DFT results

Q: What does r²SCAN give for BaMgAl₃ (I4̄m2, no. 119)?
A: The formation energy is -0.23 eV per atom.

Task: estimate the PET-OMat-S (machine-learned potential) result for Ta9Cu (Cmmm).
Answer: formation energy 0.03 eV per atom

Q: What does SevenNet-l3i5 (machine-learned potential) give for Hf4Fe3Pt (Pmmm)?
A: The formation energy is -0.52 eV per atom.

Task: estimate the LDA result for Ag₃NbSeTe₃ (Ima2, no. 46) (remark: doubtful: it includes the strain energy of another functional's geometry).
Answer: formation energy -0.09 eV per atom

Task: estimate the PBEsol result for InAlTe2 (I4/mcm).
Answer: formation energy -0.34 eV per atom

Q: What does MACE-MPA-0 (machine-learned potential) give for Hg2CdTe3 (I4/mmm)?
A: The formation energy is -0.13 eV per atom.

Task: estimate the rMS-RPBEl result for ZnHgSb (P63mc) (remark: doubtful: it includes the strain energy of another functional's geometry).
Answer: formation energy 0.15 eV per atom

Task: estimate the optPBE-vdW result for Fe₂Ni₇ (P6̄2m, no. 189) (remark: doubtful: it includes the strain energy of another functional's geometry).
Answer: formation energy 0.00 eV per atom

Task: estimate the PBEsol result for TiAgSi₂ (P4/nmm, no. 129).
Answer: formation energy -0.33 eV per atom

Task: estimate the vdW-DF result for MgAg₂GeSe₄ (Ama2, no. 40) (remark: doubtful: it includes the strain energy of another functional's geometry).
Answer: formation energy -0.34 eV per atom

Q: What does r²SCAN give for Sc2TiIn (P4/mmm)?
A: The formation energy is -0.23 eV per atom.

Q: What does MACE-MPA-0 (machine-learned potential) give for Zn2Hg3SSe4 (R3m)?
A: The formation energy is -0.37 eV per atom.

Q: What does r²SCAN give for Sn₂Pb₂SSeTe₂ (R3m, no. 160) (remark: doubtful: it includes the strain energy of another functional's geometry)?
A: The formation energy is -0.44 eV per atom.

Task: estimate the PBEsol result for ScTaCoSi₂ (C2/m, no. 12).
Answer: formation energy -0.78 eV per atom

Task: estimate the BEEF-vdW result for Ir₂AgCu₄ (R3m, no. 160) (remark: doubtful: it includes the strain energy of another functional's geometry).
Answer: formation energy 0.13 eV per atom

Task: estimate the vdW-DF-cx result for LaScOS₂ (P4/nmm, no. 129).
Answer: formation energy -2.81 eV per atom

Q: What does PBEsol give for Na₆SnS₄ (P6₃mc, no. 186)?
A: The formation energy is -0.87 eV per atom.

Q: What does MS2 give for CdZnTe₂ (P3m1, no. 156) (remark: doubtful: it includes the strain energy of another functional's geometry)?
A: The formation energy is -0.37 eV per atom.

Q: What does PBEsol give for Li₅PS (P4/mmm, no. 123)?
A: The formation energy is -0.95 eV per atom.

Q: What does rVV10 give for Sr₄PdCuZn₂ (P6̄m2, no. 187)?
A: The formation energy is -0.33 eV per atom.

Q: What does SevenNet-0 (machine-learned potential) give for SrCuSb (P4/nmm)?
A: The formation energy is -0.62 eV per atom.

Task: estimate the BEEF-vdW result for FeCu₃Ni₃ (R3m, no. 160) (remark: doubtful: it includes the strain energy of another functional's geometry).
Answer: formation energy 0.06 eV per atom

Q: What does r²SCAN give for HgS (mercury(II) sulfide) (P6₃/mmc, no. 194) (remark: doubtful: it includes the strain energy of another functional's geometry)?
A: The formation energy is -0.04 eV per atom.
Measurements on HgS (P3121) find a formation enthalpy of -58.2 kJ/mol (298 K, red form).

Q: What does PBEsol+D3(BJ) give for MgZnO₂ (Pm, no. 6) (remark: doubtful: it includes the strain energy of another functional's geometry)?
A: The formation energy is -2.08 eV per atom.

Task: estimate the r²SCAN result for SbAl₄PAs₄ (Imm2, no. 44).
Answer: formation energy -0.37 eV per atom

Task: estimate the PET-OMat-S (machine-learned potential) result for Sc₃GeN (Pm3̄m, no. 221).
Answer: formation energy -1.18 eV per atom

Q: What does RPA@r²SCAN give for Mg3BeN2O (P4/mmm)?
A: The formation energy is -1.51 eV per atom.

Task: estimate the SevenNet-l3i5 (machine-learned potential) result for Ca₂MgAuN (P4/mmm, no. 123).
Answer: formation energy -0.72 eV per atom

Task: estimate the rev-vdW-DF2 result for As₇PS₁₂ (Pm, no. 6).
Answer: formation energy -0.21 eV per atom

Q: What does r²SCAN give for Mn2Pd4InSb (R-3m)?
A: The formation energy is -0.52 eV per atom.

Q: What does PBEsol give for CsNbCl₃ (P6₃/mmc, no. 194)?
A: The formation energy is -1.48 eV per atom.

Q: What does RPA@r²SCAN give for Ag2Al3 (P-3m1)?
A: The formation energy is 0.06 eV per atom.